With DD-RSH-CAM, we obtain for Mg on Zn's site in ZnTe [F-43m] a distance from the Mg atom to its nearest neighbour, Te (charge 0) of 2.70 Å and a displacement of the Mg atom from the lattice site (charge 0) of 0.02 Å. Calculations on Mg on As's site in α-As2Te3 [C2/m] (on the 4i site with 6 Te neighbours at a mean 2.88 Å) with DD-RSH-CAM yield a distance from the Mg atom to its nearest neighbour, Te (charge -1) of 2.84 Å and a displacement of the Mg atom from the lattice site (charge -1) of 0.11 Å.